{"compound": "Cs2ZnSi", "space_group": "Cmcm", "system": "-3% biaxial strain in the (001) plane, other dimensions held", "method": "DFT-PBEsol", "reciprocal of the direction-averaged inverse hole effective mass [m0]": 0.365, "strain energy [meV per atom]": 8.095, "direction-averaged in-plane stress σip (positive for tension) [GPa]": -1.310}
{"compound": "ordered Cu2CdSi0.5Ge0.5S4", "space_group": "#38", "method": "DFT (LDA)", "reciprocal of the direction-averaged inverse hole effective mass [m0]": 0.403}
{"compound": "YCuS2", "space_group": "#156", "method": "DFT-PBEsol", "reciprocal of the direction-averaged inverse hole effective mass [m0]": 0.405, "shear modulus (VRH average) [GPa]": 37.92, "Young's modulus (Voigt–Reuss–Hill average) [GPa]": 99.15, "relative energy vs. the C2/m polymorph [meV per atom]": 6.52, "Poisson's ratio (Hill)": 0.307}
{"compound": "SnC2N2Te2", "space_group": "#2", "method": "r2SCAN+rVV10", "reciprocal of the direction-averaged inverse hole effective mass [m0]": 0.493}
{"compound": "C6H2F2N2O", "space_group": "#19", "method": "HSE06+D3(BJ)", "remark": "doubtful", "reciprocal of the direction-averaged inverse hole effective mass [m0]": 6.803}
{"compound": "SnCd3SeTe3", "space_group": "R3m", "method": "DFT-PBEsol", "remark": "doubtful: the gap is so narrow that the bands may be inverted", "reciprocal of the direction-averaged inverse hole effective mass [m0]": 1.251}
{"compound": "FrAg2CuSe2", "space_group": "C2/m", "method": "DFT-r2SCAN", "reciprocal of the direction-averaged inverse hole effective mass [m0]": 0.641, "shear modulus (VRH average) [GPa]": 7.26, "Young's modulus (Voigt–Reuss–Hill average) [GPa]": 18.73, "Poisson's ratio (Hill)": 0.289, "longitudinal sound velocity vl (polycrystalline) [km/s]": 2.119}
{"compound": "ordered Hf0.75Zr0.25S1.75Se0.25", "space_group": "#156", "method": "r2SCAN+D3(BJ)", "reciprocal of the direction-averaged inverse hole effective mass [m0]": 0.333, "optical transition energy (median) [eV]": 4.708}
{"compound": "Al8P2As4BiSb", "space_group": "I-42m", "method": "DFT-r2SCAN", "remark": "doubtful", "reciprocal of the direction-averaged inverse hole effective mass [m0]": 0.375}
{"compound": "C18H14O2Se2", "space_group": "P-1", "system": "+0.75% biaxial strain in the (010) plane", "method": "rVV10", "remark": "doubtful", "reciprocal of the direction-averaged inverse hole effective mass [m0]": 1.600}
{"compound": "C3NH5Br", "system": "sheet", "method": "rev-vdW-DF2", "remark": "doubtful", "reciprocal of the direction-averaged inverse hole effective mass [m0]": 3.207}
{"compound": "ordered Ga0.2Al0.8P", "space_group": "#119", "method": "SCAN", "reciprocal of the direction-averaged inverse hole effective mass [m0]": 0.338}